Q: What does PBEsol on HSE06 geometries give for a complex of Hf-site Ta and Hf-site Y (Ta_{Hf}–Y_{Hf}) in ferroelectric orthorhombic HfO2 (charge +1, spin 1/2, about C1 symmetry, nucleus: Y with 8 O at 2.18 to 3.04 Å, part of the defect, 2.37 Å from the atom with the most spin) (remark: the electron may be partly the host's own; the isotropic part lacks core polarization)?
A: The ⁸⁹Y isotropic hyperfine coupling constant is 1.25 MHz and the ⁸⁹Y dipolar hyperfine coupling constant T (A∥ = A_iso + 2T) is -0.53 MHz.

Q: What does DD-PBE0 on HSE06 geometries give for Al on Y's site next to Zr on Y's site in cubic Y2O3 in Ia-3 (charge 0, spin 1/2, on the Y site with 6 O at a mean 2.28 Å and the Y site with 6 O at a mean 2.28 Å, about C1 symmetry, nucleus: Y with 6 O at 2.24 to 2.39 Å, 3.84 Å from the atom with the most spin) (remark: hardly checked against measurements for such a metal; the orbital term is left out, and may be large; the isotropic part lacks core polarization)?
A: The ⁸⁹Y isotropic hyperfine coupling constant is -18.4 MHz and the ⁸⁹Y dipolar hyperfine coupling constant T (A∥ = A_iso + 2T) is -2.30 MHz.